{"compound": "clean (110) surface of tungsten", "system": "full inhibitor layer of ethanol (bound by EtOH → C2H5O* + ½ H2), inhibitor coverage 6.7 nm⁻² (molecules), 1.48 nm² cell", "method": "r2SCAN+rVV10", "largest opening diameter after removal of the most weakly bound molecule [Å]": 1.3, "covered area fraction (van der Waals spheres)": 0.98, "maximum pinhole diameter [Å]": 0.6, "mean vertical distance from the surface to the molecules' topmost atoms [Å]": 4.8}
{"compound": "amorphous SiO2 with 4.1 OH per nm²", "system": "full inhibitor layer of (diethylamino)trimethylsilane (bound by SiMe3(NEt2) + H* → SiC3H9* + C4H11N), 1.45 nm² cell, 2.8 molecules per nm²", "method": "r2SCAN+rVV10", "remark": "one patch of a glass that a learned potential made; the slab has a lower form", "largest opening diameter after removal of the most weakly bound molecule [Å]": 5.1, "covered area fraction (van der Waals spheres)": 0.79, "maximum pinhole diameter [Å]": 3.2, "mean vertical distance from the surface to the molecules' topmost atoms [Å]": 3.1}
{"compound": "pristine C54-TiSi2(001)", "system": "full inhibitor layer of butanal (bound by butanal → C4H7O* + H*), inhibitor coverage 3.8 nm⁻² (molecules), 1.57 nm² cell", "method": "r2SCAN+rVV10", "remark": "the slab has a lower form", "largest opening diameter after removal of the most weakly bound molecule [Å]": 3.1, "covered area fraction (van der Waals spheres)": 0.89, "maximum pinhole diameter [Å]": 2.0, "mean vertical distance from the surface to the molecules' topmost atoms [Å]": 5.3}
{"compound": "bare Ru(0001)", "system": "full inhibitor layer of (dimethylamino)dimethyl(3,3,3-trifluoropropyl)silane (bound by SiMe2(C2H4CF3)(NMe2) → SiC7H15NF3* + ½ H2), 1.57 nm² cell, 1.9 molecules per nm²", "method": "r2SCAN+rVV10", "largest opening diameter after removal of the most weakly bound molecule [Å]": 5.2, "covered area fraction (van der Waals spheres)": 0.92, "maximum pinhole diameter [Å]": 1.3, "mean vertical distance from the surface to the molecules' topmost atoms [Å]": 6.2}
{"compound": "bare Mo(110)", "system": "full inhibitor layer of butylamine (bound by BuNH2 → C4H10N* + ½ H2), 1.54 nm² cell, 5.9 molecules per nm²", "method": "r2SCAN+rVV10", "largest opening diameter after removal of the most weakly bound molecule [Å]": 0.8, "covered area fraction (van der Waals spheres)": 1, "maximum pinhole diameter [Å]": 0.1, "mean vertical distance from the surface to the molecules' topmost atoms [Å]": 7.3}
{"compound": "amorphous Al2O3 with 7.2 OH per nm²", "system": "full inhibitor layer of acetylacetone (enol) (bound by Hacac + OH* → C5H7O2* + H2O), 1.11 nm² cell, 3.6 molecules per nm²", "method": "r2SCAN+rVV10", "remark": "one patch of a glass that a learned potential made; the slab has a lower form", "largest opening diameter after removal of the most weakly bound molecule [Å]": 2.4, "covered area fraction (van der Waals spheres)": 0.92, "maximum pinhole diameter [Å]": 2.2, "mean vertical distance from the surface to the molecules' topmost atoms [Å]": 4.0}
{"compound": "Cu2O(100) with 5.6 bridging OH/nm² (model of native copper oxide)", "system": "full inhibitor layer of 3-hexyne (bound by hexyne + H* → C6H11*), inhibitor coverage 2.8 nm⁻² (molecules), 1.43 nm² cell", "method": "r2SCAN+rVV10", "remark": "this layer may not form", "largest opening diameter after removal of the most weakly bound molecule [Å]": 5.0, "covered area fraction (van der Waals spheres)": 0.89, "maximum pinhole diameter [Å]": 1.8, "mean vertical distance from the surface to the molecules' topmost atoms [Å]": 4.5}
{"compound": "a-Si3N4 with an areal density of 4.3 per nm² for NH2 and 4.3 per nm² for NH", "system": "full inhibitor layer of butanethiol (bound by BuSH + NH2* → C4H9S* + NH3), inhibitor coverage 2.6 nm⁻² (molecules), 1.16 nm² cell", "method": "r2SCAN+rVV10", "remark": "one patch of a glass that a learned potential made; the slab has a lower form; this layer may not form", "largest opening diameter after removal of the most weakly bound molecule [Å]": 5.9, "covered area fraction (van der Waals spheres)": 0.75, "maximum pinhole diameter [Å]": 3.0, "mean vertical distance from the surface to the molecules' topmost atoms [Å]": 4.0}